| formula | case | functional | result |
|---|---|---|---|
| (110) surface of CuAl2 (θ) with one Ta atom per periodic cell adsorbed on its terminating Al plane | cut with its top layer 1.35 Å above the next (Al) layer, termination variant 1, 163 Å² surface cell | DFT-r2SCAN | average interfacial Al-Ta bond length (added atoms to substrate) 2.77 Å; average interfacial Cu-Ta bond length (added atoms to substrate) 3.30 Å |
| Ta/NiAl(100) (CsCl type, Al termination, 1 adatom/cell) | in-plane cell area 131 Å² | DFT-r2SCAN | average interfacial Al-Ta bond length (added atoms to substrate) 2.62 Å |